Computed values

compound & symmetry & system & method & volume per atom [A^3/atom] \\
\hline
cubic HfPdNiGa & F$\bar{4}$3m & - & DFT-PBEsol & 14.8 \\
PtCu & C2 & -3.6% biaxial strain in the (100) plane & EAM (force field) & 12.3 \\